DFT results

With optB88-vdW//rev-vdW-DF2, we obtain for the reaction CH₃NCH* → CH₃N* + CH* on Al/Cu-terminated θ-CuAl₂(101) (remark: the same calculation in rev-vdW-DF2 missed its lab check; a lower path, on which other bonds change too, may exist) an activation energy from the adsorbed reactant of 1.59 eV.

With optB88-vdW//rev-vdW-DF2, we obtain for the reaction Hf(NH3)Br3* → Hf(NH2)Br3* + H* on Hf/N-terminated HfN(100) (remark: the same calculation in rev-vdW-DF2 missed its lab check; the barrier may be too low, as DFT didn't follow the whole path) an activation energy from the adsorbed reactant of 0.30 eV.

With rev-vdW-DF2, we obtain for CH₃CH(CH₃)NH* dissociation to CH₃CH(CH₃)N* and H* on NiSi(010) with mixed Ni/Si termination (indexed with b < a < c) (remark: this method missed its lab check) an activation energy from the adsorbed reactant of 1.05 eV.

With RPBE//rev-vdW-DF2, we obtain for the reaction CH3CHCHC* → CH3CCHC* + H* on Sc/Si-terminated ScSi(010) (axes c < a < b) an activation energy from the adsorbed reactant of 0.96 eV.

With optB88-vdW//rev-vdW-DF2, we obtain for the elementary step SiHI* → SiI* + H* on the Si-terminated (210) surface of HfSi (cell with b < c < a) (remark: the same calculation in rev-vdW-DF2 missed its lab check) an activation energy from the adsorbed reactant of 0.50 eV.

With rev-vdW-DF2, we obtain for the reaction (CH3)2NNH2* → CH3N(CH2)NH2* + H* on Mo(110) precovered with 5.3 Br per nm² (1.12 nm² cell) (remark: this method missed its lab check on clean surfaces' barriers) an activation energy from the adsorbed reactant of 0.51 eV and a transition-state energy relative to that on the clean surface, both referenced to the gas phase of 0.69 eV.

Calculations on the reaction AlH2Cl* → AlHCl* + H* on Al-terminated NiAl(100) with optB88-vdW//rev-vdW-DF2 (remark: the same calculation in rev-vdW-DF2 missed its lab check) yield an activation energy from the adsorbed reactant of 0.40 eV and a saddle-point energy with respect to the gaseous reactant of -2.24 eV.

Calculations on the reaction SiH3CH3* → CH3* + SiH3* on Si-terminated CoSi2(111) precovered with 16.1 Si per nm² (1.12 nm² cell) with RPBE//rev-vdW-DF2 (remark: the reactant is unbound in this method, so this means little) yield an activation energy from the adsorbed reactant of 1.75 eV.

Calculations on bond scission in CCHC* to give CHC* and a carbon adatom on Rh(211) with a pre-existing oxygen adlayer of 19.7 atoms per nm² (1.07 nm² of surface per periodic cell) with rev-vdW-DF2 (remark: this method missed its lab check on clean surfaces' barriers; the surface itself rearranges; the layer rearranges into a higher form than its reference, and a lower one may exist; may include a further rebuilding of the surface) yield an activation energy from the adsorbed reactant of 2.15 eV.

With optB88-vdW//rev-vdW-DF2, we obtain for the reaction IrCl* → Ir* + Cl* on Ir(111) precovered with 3.9 N per nm² (1.03 nm² cell) (remark: the same calculation in rev-vdW-DF2 missed its lab check on clean surfaces' barriers) an activation energy from the adsorbed reactant of 1.36 eV, a reverse activation barrier from the separately adsorbed products of 0.36 eV and a transition-state energy relative to that on the clean surface, both referenced to the gas phase of 0.80 eV.

Calculations on the reaction MoBr4* → MoBr3* + Br* on Si-terminated Mo3Si(110) precovered with 14.8 H per nm² (1.35 nm² cell) with RPBE//rev-vdW-DF2 (remark: the layer rearranges into a higher form than its reference, and a lower one may exist; an adsorbed state may be short-lived) yield an activation energy from the adsorbed reactant of 0.44 eV.

With r2SCAN+rVV10//rev-vdW-DF2, we obtain for the reaction Ru(acac)2(CO)2* → Ru(CH3C(O)CC(CH3)O)(acac)(CO)2* + H* on Al-terminated RuAl(100) precovered with 11.2 H per nm² (1.61 nm² cell, acac: acetylacetonate) (remark: the same calculation in rev-vdW-DF2 missed its lab check on clean surfaces' barriers; the barrier may be far too high, as the path may not begin at the reactant's lowest pose) an activation energy from the adsorbed reactant of 2.20 eV and a transition-state energy relative to that on the clean surface, both referenced to the gas phase of -0.21 eV.

Calculations on the surface reaction CH₂CC_ads → CHCC_ads + H_ads on Ti₅Si₃(0001), Si/Ti termination with optB88-vdW//rev-vdW-DF2 (remark: the same calculation in rev-vdW-DF2 missed its lab check; the program warned about an electronic state) yield an activation energy from the adsorbed reactant of 0.97 eV.

With optB88-vdW//rev-vdW-DF2, we obtain for the elementary step SiH₃Cl* → SiH₂Cl* + H* on the Si termination of tetragonal MoSi₂(112) at 19.4 nm⁻² Mo precoverage (1.24 nm² of surface per periodic cell) (remark: the same calculation in rev-vdW-DF2 missed its lab check on clean surfaces' barriers; an adsorbed state may be short-lived; it may split as it lands; the path may rise further; only an estimate, as no saddle converged) an activation energy from the adsorbed reactant of 0.22 eV.

With rev-vdW-DF2, we obtain for the elementary step *AlH₂(Me-amd) → *AlH₂ + *Me-amd on Cu(111) (Me-amd: N,N'-dimethylacetamidinate) (remark: this method missed its lab check; DFT didn't follow the whole path) an activation energy from the adsorbed reactant of 0.63 eV.

With RPBE//rev-vdW-DF2, we obtain for the reaction Sc(Me-amd)Cp2* → Sc(cyclo[CCHCHCHCH])(Me-amd)(Cp)* + H* on Al/Sc-terminated Al3Sc(111) precovered with 6.9 CH3 per nm² (2.03 nm² cell, Me-amd: N,N'-dimethylacetamidinate) (remark: the reactant is unbound in this method, so this means little) an activation energy from the adsorbed reactant of 2.93 eV.